Bi<sub>5</sub>La<sub>3</sub>Li in P6<sub>3</sub>/mcm, No. 193 by GGA-PBEsol → formation energy -0.79 eV per atom
α-RuP4 in P21/c by r2SCAN meta-GGA → formation energy -0.51 eV per atom
Li<sub>6</sub>PCl<sub>3</sub> in P3m1, No. 156 by r2SCAN meta-GGA → formation energy -1.52 eV per atom
In2MoS2 in P3m1 by GGA-PBEsol → formation energy -0.56 eV per atom
RbGeBrCl<sub>2</sub> in Pna2<sub>1</sub>, No. 33 by r2SCAN meta-GGA → formation energy -1.38 eV per atom
NdB2N2Br3 in Pma2 by r²SCAN+rVV10 → formation energy -1.75 eV per atom
Ni<sub>2</sub>MgCe<sub>2</sub> in P4/mbm, No. 127 by r2SCAN meta-GGA → formation energy -0.25 eV per atom
ScRb<sub>2</sub>OF<sub>3</sub> in Immm, No. 71 by r2SCAN meta-GGA → formation energy -3.37 eV per atom